First-principles data

## AuInTe₂ (P3m1)
revPBE results
N(E) within ~0.2 eV of E_F: 0.234 states/eV per atom

## InAlNSb (R3m)
WC results
N(E) within ~0.2 eV of E_F: 0.248 states/eV per atom